Sc2MnGeSi in C2/m
functional: r2SCAN meta-GGA
number of electrons in occupied 3d states per Sc atom: 1.9
barycentre of the filled part of the Sc 3d band referenced to the Fermi energy: -1.98 eV
number of electrons in occupied 3d states per Mn atom: 5.7
barycentre of the filled part of the Mn 3d band referenced to the Fermi energy: -2.82 eV
number of electrons in occupied 4s states per Ge atom: 1.4
barycentre of the filled part of the Ge 4s band referenced to the Fermi energy: -9.05 eV

Pd3PtB in Imma
functional: r2SCAN meta-GGA
Pd–B nearest-neighbor distance: 2.07 Å
Pt–B nearest-neighbor distance: 2.08 Å

Ti2Mn5AlB2 in P4/mbm
functional: r2SCAN meta-GGA
magnitude of C_Q(Al): 1.29 MHz
highest NQR transition frequency for Al: 0.388 MHz
boron electric field gradient (V_zz): -0.52 ×10²¹ V/m²
η_Q(B): 0.12
magnitude of C_Q(B): 0.512 MHz
highest NQR transition frequency for B: 0.257 MHz

Li3PdIn2O6 in C2/m
functional: r2SCAN shifted to the HSE06 gap
calculated absorption threshold measured from the band-gap energy: 0.16 eV
energy at which direct absorption first reaches 10 per micrometre: 2.61 eV
direct contribution to the absorption coefficient at 589 nm: 1.7 per μm
theoretical maximum power conversion efficiency of a 0.5 μm thick solar cell from direct absorption: 11.3 %

MnPd3In in C2/c
functional: r2SCAN meta-GGA
number of electrons in occupied 5p states per In atom: 2.3
barycentre of the filled part of the In 5p band referenced to the Fermi energy: -3.58 eV

Ca4AgAu3 in I4/mmm
functional: r2SCAN meta-GGA
Ca 3d PDOS at E_F (states/eV/Ca atom): 0.72
Ag 4d PDOS at E_F (states/eV/Ag atom): 0.032
Au 5d PDOS at E_F (states/eV/Au atom): 0.048

Rb2Li2CeS4 in C2/m
functional: r2SCAN+rVV10
magnitude of C_Q(Li): 0.048 MHz
highest NQR transition frequency for Li: 0.026 MHz
cerium electric field gradient (V_zz): 9.43 ×10²¹ V/m²
η_Q(Ce): 0.05

La2NiAu in Pmc21
functional: r2SCAN meta-GGA
reflectivity for light of wavelength 450 nm: 53 %
reflectivity for light of wavelength 550 nm: 56 %
reflectivity for light of wavelength 633 nm: 61 %
reflectivity for light of wavelength 650 nm: 61 %

MgZrCdTl in Pmmm
functional: r2SCAN meta-GGA
real permittivity ε′ at 633 nm: 6.6
absorptive part ε_2 of the complex permittivity for 633 nm light: 19

Ba2La2MgTi3O12 in R-3m
functional: r2SCAN meta-GGA
number of electrons in occupied 3d states per Ti atom: 2.0
Ti 3d-band center vs. VBM (occupied states): -3.08 eV
number of electrons in occupied 2p states per O atom: 5.0
O 2p-band center vs. VBM (occupied states): -2.01 eV

SrGeO3 in R-3
functional: r2SCAN meta-GGA
Ge–O nearest-neighbor distance: 1.91 Å
Sr–O nearest-neighbor distance: 2.37 Å

Y2Ir2Al in C2/c
functional: r2SCAN meta-GGA
atomic volume: 20.4 Å^3/atom

IrZn4 in I4/m
functional: r2SCAN meta-GGA
NN Zn–Zn separation: 2.63 Å
Ir–Zn nearest-neighbor distance: 2.66 Å

CuInTi4Se8 in R3m
functional: r2SCAN shifted to the HSE06 gap
refractive index at 589 nm (E ⊥ c): 3.35
refractive index n_c at 589 nm: 2.98

Sc2Zr2Zn in I4/mmm
functional: r2SCAN meta-GGA
bandwidth of hyperbolic dispersion: 0.00 eV
interband ε_2 averaged over 800–2500 nm: 47

Ba2RhO4 in I4/mmm
functional: r2SCAN meta-GGA
remark: metallic, and in good metals electrons carry most of the heat
B/G: 2.38
v_l: 5.21 km s⁻¹
shear wave velocity: 2.70 km s⁻¹
average sound velocity: 3.02 km s⁻¹
θ_D: 363 K
minimum phonon thermal conductivity: 0.96 W/(m·K)